Computed values

Q: What does PBEsol give for randomly distributed substitutional O on N sites in Mo<sub>2</sub>N (I4<sub>1</sub>/amd, tetragonal) (12.0 per 100 lattice sites, or 36% of the N sites) (remark: the perfect host distorts too; even the perfect host changes shape in PBEsol, so it may not keep this structure; a cell changed shape, which a film might not allow)?
A: The shortest distance from O to the nearest O is 2.54 Å, the shortest distance from O to the nearest N is 2.58 Å, the shortest distance from O to the nearest Mo is 2.07 Å, the shortest distance from N to the nearest N is 2.70 Å, the shortest distance from N to the nearest Mo is 2.04 Å and the shortest distance from Mo to the nearest Mo is 2.61 Å.